Formula  Symmetry  Case  Functional  Remark  Result
MoBr₄ + SiCl₃ → MoBr₃ + SiBrCl₃ (abstraction, gas phase)  -  -  ωB97X-D3(BJ)  -  reaction entropy at 298 K and 1 bar 2.2 J/(mol K); zero-point contribution to the reaction enthalpy 2.0 kJ/mol
α-cristobalite SiO₂(101) with a single-silanol density of 4.9 nm⁻²  -  those unreacted O-H bonds that were held in place (4 per cell) around the step O-H* + SiMe3(OMe) → O-SiMe2(OMe)* + CH4, 1.6 nm² cell  finite-field PBEsol  not checked against measurements; the product may have lower forms; each bond is taken as a local mode  summed infrared intensity of their stretches (after the step, field normal to the surface) 24 km/mol
amorphous InGaZnO_x (In/Ga/Zn molar ratio 2/3/1)  -  O atom (neighbours Ga at 1.83 Å (which has 4 O), Ga at 1.86 Å (4 O), Ga at 1.92 Å (5 O)), defect-free, quenched sample 8, 1 eV broadening, energy scale calibrated to ZnO's measured peak  r²SCAN with half a core hole  not checked against measurements; a learned potential made the glass  peak cross-section of the O K-edge absorption (1st of 2 peaks) 1.46 Mb; peak cross-section of the O K-edge absorption (2nd of 2 peaks) 0.66 Mb
P63mc 4H-SiC with 2.78% Mg occupancy of the Si sublattice (1.3×10²¹ cm⁻³)  -  periodic array of neutral dopants, site beside 4 C (quasi-cubic), at the undoped r2SCAN lattice, site symmetry 3m, no spin-orbit coupling  LAK on r²SCAN geometries  not checked against measurements; another form is close in energy, and other methods may prefer it; one dopant per cell can't show mixed charge states  number of free carriers per dopant in the host's bands 0.00
aqueous-phase scission of the molybdenum–oxygen bond in MoO₂(OH)-OMoO₂OH (a molecular model for MoO₃) by the HF₂⁻ ion  -  no further explicit waters, etchant at 1 mol/L, a path on which the metal first binds the new group  ωB97M-V/SMD//B3LYP-D4  this method missed its lab check; includes the metal's uptake of water; the metal may hold too few waters; with so few waters the separated reactants lie too high, so the etchant seems too reactive; forms with a further bridge, which can be much lower, were left out  electronic energy of the reactant complex relative to the separated reactants -65.6 kJ/mol; electronic energy of the first transition state relative to the separated reactants (Mo-F forms) -57.1 kJ/mol; electronic energy of the intermediate relative to the separated reactants (with the bond whole and a new group other than water on the metal) -85.1 kJ/mol; electronic energy of the second transition state relative to the separated reactants (Mo-F forms, Mo-O breaks and H transfer) -62.5 kJ/mol; electronic energy of the product complex relative to the separated reactants -91.8 kJ/mol
amorphous InGaZnO_x (In/Ga/Zn molar ratio 5/1/6)  -  O atom (bonded to 3 In and 1 Zn; 3.11 Å from the defect) at interstitial H (charge -1; as H on metal; nearest metals Zn at 1.7 Å, In at 1.9 Å, Zn at 2.2 Å, Zn at 3.3 Å and In at 3.5 Å)  r2SCAN  not checked against measurements; a learned potential made the glass; usually not the lowest form at this charge; without the cell's charged background, about 0.2 eV higher per unit of positive charge; with the core hole its sign may differ  initial-state O 1s binding-energy shift (relative to its element's mean in the defect-free film) 0.15 eV; initial-state O 1s binding-energy shift (relative to the same atom without the defect) -0.10 eV
the reaction SiH2I2* → SiH2I* + I* on Ni-terminated δ-Ni2Si(100) (axes b < a < c) precovered with 2.9 PF3 per nm²  -  1.05 nm² cell  RPBE//rev-vdW-DF2  not checked against measurements; the layer rearranges into a higher form than its reference, and a lower one may exist; a pose with a barely broken bond is lower; an adsorbate has partly split; an adsorbed state may be short-lived; it may split as it lands  reaction energy (each species adsorbed separately) -0.88 eV
outward diffusion of S at the Si-terminated C54-TiSi2(111) surface  -  axes a < b < c, 1.5 S atoms/nm², from its most stable site up to 2.15 Å deep to that on the surface  r²SCAN+rVV10 + harmonic transition-state theory on rescaled rev-vdW-DF2 geometries and vibrations  not checked against measurements; the clean surface is partly reconstructed; a host atom moved far off its site; metastable, as a structure with a displaced host atom lies lower; the saddle leads to a state with a displaced host atom  log10 of the rate constant in s⁻¹ (200 °C) 8.8; log10 of the rate constant in s⁻¹ (300 °C) 9.5; log10 of the rate constant in s⁻¹ (400 °C) 10.0
amorphous oxide of In and Ga in the atomic ratio 2:1  -  Ga atom (bonded to 5 O; to 6 O without the defect; 2.09 Å from the defect) at an O vacancy (charge 0; the missing O was bonded to 1 In and 2 Ga; nearest metals Ga at 1.5 Å, In at 2.1 Å, Ga at 2.1 Å, In at 3.0 Å and In at 3.5 Å)  HSE06 on r²SCAN geometries  such values missed their lab check; a learned potential made the glass  quadrupole coupling C_Q of ⁷¹Ga -18.7 MHz
reaction Ru(cymene)(chd)(g) + 23/2 O3(g) → Ru(s) + 16 CO2(g) + 17/2 H2(g) + 5/2 H2O(g)  -  chd: 1,3-cyclohexadiene, cymene: p-cymene  optB88-vdW//rev-vdW-DF2  this method missed its lab check, putting depositions too far uphill  electronic reaction energy -83.85 eV; reaction free energy with each gas at 1 bar (200 °C) -93.93 eV; reaction free energy with each gas at 1 bar (300 °C) -95.81 eV; reaction free energy with each gas at 1 bar (400 °C) -97.69 eV
interstitial O near the interface of amorphous La2O3 on amorphous SiO2  -  4.4 Å into the amorphous La2O3 from interface 1, bonded to 2 La + 1 Si at charge +2, bonded to 2 La + 1 Si at charge -2  HSE06  one site in one model; the defect moves or rebonds away from this site; this method missed its lab check  isotropic O-17 hyperfine coupling of the atom with the most spin (charge state -1) -47.5 MHz
fluorinated (-111) surface of monoclinic HfO₂ with 18.3 F atoms per nm²  -  reaction Hf(OCH3)* + F* + Si(CH3)3(OCH3)(g) → Hf(OCH3)2* + SiF(CH3)3(g) at a top Hf atom (originally bonded to 6 F; already out on the surface, 6.3 Å from its lattice site), in a rebuilt form of the surface, 1.31 nm² cell  r²SCAN+rVV10  not checked against measurements; includes a rearrangement of the surface; the surface has many rebuilt forms, and lower ones may exist; the surface is metastable, as it has a lower form  reaction energy of the ligand's uptake -0.37 eV
zinc-blende ZnS  -  Ti replacing Zn, in its lowest form at each charge  r2SCAN  not checked against measurements  relaxation volume (charge 0) 7.4 Å³; slope of the formation energy with tensile biaxial strain in the (001) plane (charge 0) -29 meV/%; slope of the formation energy with tensile strain under uniaxial stress along [110] (charge 0) -15 meV/%
4H-SiC  -  Al replacing Si neighboring P replacing C, in its lowest form at each charge  DD-r²SCAN  not checked against measurements  lowest principal value of the elastic dipole (positive if it expands the crystal) (charge 0) 18.6 eV; middle principal value of the elastic dipole (positive if it expands the crystal) (charge 0) 23.0 eV; highest principal value of the elastic dipole (positive if it expands the crystal) (charge 0) 23.0 eV
dissociation of adsorbed HCN into adsorbed CN and H on the Ni/Si-terminated NiSi(111) surface  -  -  rev-vdW-DF2  not checked against measurements  reaction energy (each species adsorbed separately) 0.37 eV
SnSSe/HfSe₂ heterobilayer (SnSSe on top, ordered S-Sn-Se from the bottom) at the midpoint between the AbC AcB and AbC BaC stackings  -  sites lettered from the bottom, anions in capitals, strained to a common lattice  optB86b-vdW  not checked against measurements; rough, as the gap is nearly or fully closed; sensitive to the choice of valence shells  energy relative to AbC AcB stacking 19.61 meV per unit cell; interlayer spacing between the facing atomic planes 3.120 Å
short-circuited Ir(111)/Hf₀.₅Zr₀.₅O₂(111)/Ir(111) capacitor with the film in the ferroelectric Pca2_1 phase  -  6 cation planes thick, ordered alloy, fcc Ir strained to fit the film, abrupt single-domain model, polarization counted from cubic fluorite, with 1/2 N added for each outermost cation at its top interface, polarized away from the top interface  TASK on r²SCAN+rVV10 geometries  the same calculation in HSE06 missed its lab check  electron barrier (interface that the polarization points away from) 3.34 eV; electron barrier (interface that the polarization points toward) 2.76 eV; hole barrier (interface that the polarization points away from) 1.97 eV; hole barrier (interface that the polarization points toward) 2.55 eV
bixbyite In₂O₃  -  Rh replacing In, on the In site with 6 O neighbours at a mean 2.18 Å, net spin 1 μB at charge +1 and 0 μB at charge 0  r2SCAN  such barriers missed their lab check, and real ones can be far lower  classical capture barrier from the configuration-coordinate curves (electron capture at charge +1) 0.00 eV; Marcus capture barrier (electron capture at charge +1) 0.01 eV
GaN  -  Ca replacing Ga neighboring Mn replacing Ga, in its lowest form at each charge  DD-r²SCAN  not checked against measurements  relaxation volume (charge -1, Fermi level at the valence band top) 12.4 Å³; relaxation volume (charge -1, Fermi level at the conduction band bottom) 6.4 Å³; slope of the formation energy with tensile biaxial strain in the (001) plane (charge -1, Fermi level at the valence band top) -303 meV/%; slope of the formation energy with tensile strain under uniaxial stress along [100] (charge -1, Fermi level at the valence band top, minimum over orientations) -111 meV/%; slope of the formation energy with tensile strain under uniaxial stress along [100] (charge -1, Fermi level at the valence band top, maximum over orientations) -97 meV/%
α-Al2O3  R-3c  Ge on Al's site next to Zn on Al's site, charge 0, atom: O with 2 Al at 1.84 to 1.86 Å, 1 Ge at 1.91 Å and 1 Zn at 2.26 Å, 1.9 Å from the defect  r2SCAN  -  Bader charge of O (ground state) -1.52 e; change in the Bader charge of O (from the perfect crystal) 0.16 e
rhombohedral LaAlO₃  -  Li replacing La, with the pure elements as reservoirs  HSE06  a hybrid suits this metal reservoir poorly; not checked against measurements  formation energy with Fermi level in mid gap 5.18 eV; most stable charge with Fermi level in mid gap -2 e; formation energy with Fermi level at valence band top (charge 0) 9.19 eV; formation energy with Fermi level at valence band top (charge -2) 10.66 eV
AlN  -  Re replacing Al, net spin 1 μB at charge -1 and 0 μB at charge -2, in a metastable form at charge -1  r2SCAN  a lower electronic state was found; such energies were too low in their lab check  vertical photoionization energy (electron release from charge -2) 1.76 eV; vertical emission energy if radiative (hole capture at charge -2) 3.14 eV; vertical photoionization energy (hole release from charge -1) 4.89 eV
CO overlayer on the Al/Cu-terminated θ-CuAl₂(101) surface  -  1.41 nm² cell  rev-vdW-DF2  not checked against measurements; at best metastable in rev-vdW-DF2; a forced packing, past saturation  mean adsorption energy per adsorbate (negative if bound) (15.6 per nm²) -0.50 eV
uncovered amorphous HfO₂ surface  -  recoil ejection of O from the surface, kick along the outward normal to the O atom, which has 3 O-Hf bonds to the surface and lies 1.21 Å below the highest atom, 1.19 nm² cell at 0 K, one trajectory after a recoil of 11.13 eV  r²SCAN molecular dynamics  a learned potential made the glass  magnetic moment within the O's atomic spheres (at 59.83 fs) 1.30 μB; magnetic moment within the O's atomic spheres (at 77.35 fs) 1.33 μB
[Fe(C₂H₃O₂)₂(H₂O)₄]⁺(aq) + C₂H₃O₂⁻(aq) ⇌ [Fe(C₂H₃O₂)₃(H₂O)₃](aq) + H₂O  -  ligand, in any protonation state: acetate  LC-ωPBE-D3(BJ)/SMD//B3LYP-D4 with no outer waters  the same calculation in ωB97M-V/SMD missed its lab check; the method's mean absolute error on like measurements is 10.4 log units  log10 of the binding constant at 25 °C 9.8
oxygen-vacancy–hydrogen complex near the interface of m-HfO₂(001) grown on a-SiO₂  -  1.5 Å into the monoclinic HfO2 from interface 1  HSE06  one site in one model  net spin moment (charge state +1) 0.00 μB; length of the H atom's shortest bond, to Hf (charge state +1) 2.075 Å; intrinsic atomic orbital (IAO) charge of the H atom (charge state +1) -0.37 e
neutral hydrolysis of the Ge–N bond of GeF₃-NH₂ (a model cluster for the oxidized germanium nitride surface) in water  -  3 further explicit waters, in pure water, associative path  ωB97M-V/SMD//B3LYP-D4  this method missed its lab check; no saddle was found, so a constrained structure stands in for it  Gibbs energy of the first transition state relative to the separated reactants (Ge-O forms, 25 °C) 28.1 kJ/mol
surface step SiH₃CH₃(ads) → CH₃(ads) + SiH₃(ads) on Co/Si-terminated CoSi(100) with a preadsorbed PF₃ coverage of 4.3 nm⁻²  -  1.17 nm² cell  harmonic transition-state theory on r²SCAN+rVV10//rev-vdW-DF2  the same calculation in rev-vdW-DF2 missed its lab check on clean surfaces' barriers; the slab's lower magnetic state isn't used  log10 of the forward rate constant in s⁻¹ (200 °C) -1.6; log10 of the forward rate constant in s⁻¹ (300 °C) 0.8; log10 of the forward rate constant in s⁻¹ (400 °C) 2.5; log10 of the backward rate constant in s⁻¹ (300 °C, per site at unit coverages) 0.5; log10 of the reaction probability per collision from the gas (300 °C, if the layer doesn't block it) -4.8
wurtzite BeO  P6₃mc, No. 186  Mg interstitial, in the growth that favours it most, with chemical potentials relative to the elements of 0 eV for Mg  r²SCAN with HSE06 band edges  a lower state may be missing; not checked against measurements  formation energy with Fermi level at valence band top (charge +1) 3.25 eV
GaAs  -  N replacing As neighboring O replacing As, charge +1, Cs symmetry, local vibrational mode: the highest of 6, mainly a stretch of Ga-N  PBEsol at r²SCAN's lattice  -  harmonic wavenumber (64-site cell, one k-point) 497 cm-1
CH₃(ads) → CH₂(ads) + H(ads) on Rh(211) (CH₃ precoverage 7.5 nm⁻²)  -  1.07 nm² cell  rev-vdW-DF2  the layer rearranges into a higher form than its reference, and a lower one may exist  C-H distance in the transition state (breaking bond) 1.49 Å; magnitude of the transition state's imaginary frequency (rigid slab) 633 cm-1; net Bader charge on the adsorbate in the transition state -0.19 e; zero-point correction to the forward barrier -0.18 eV
gas-phase ion-pair formation e⁻ + SnH3(NMe2) → SnH3⁻ + NMe2⁺ (rearranged) + e⁻  -  -  r²SCAN-D4//ωB97X-D3(BJ)  not checked against measurements  thermochemical threshold energy at 0 K 6.40 eV